DFT results

LaCoIn6 (space group P4/mmm) by PET-OMat-S (machine-learned potential) => ΔEf -0.2 eV/atom
Fe3Al4 (space group No. 139) by DFT-HSE06 => ΔEf -0.1 eV/atom
In3AlN2As2 (space group No. 156) by PET-MAD-S 1.6 (machine-learned potential) => ΔEf -0.1 eV/atom
Co2Ni3 (space group No. 12) by MACE-MPA-0 (machine-learned potential) => ΔEf 0.0 eV/atom
AuAgC4P4 (space group No. 13) by DFT-PBEsol => ΔEf 1.3 eV/atom
BaCu2GeS4 (space group No. 121) by MACE-MPA-0 (machine-learned potential) => ΔEf -0.8 eV/atom
Co3SiGe2 (space group No. 164) by DFT (LDA) (remark: doubtful) => ΔEf -0.2 eV/atom
YCo2P2 (space group No. 139) by DFT-PBEsol => ΔEf -1.1 eV/atom
TiNb5Al2 (space group P-4m2) by vdW-DF2 => ΔEf -0.2 eV/atom
HfZrIr2Co2In2 (space group No. 115) by DFT (LDA) (remark: doubtful: it includes the strain energy of another functional's geometry) => ΔEf -0.5 eV/atom
In5AlSb6 (space group No. 6) by DFT-PBEsol => ΔEf -0.1 eV/atom
NbB4 (space group No. 71) by optB88-vdW => ΔEf -0.1 eV/atom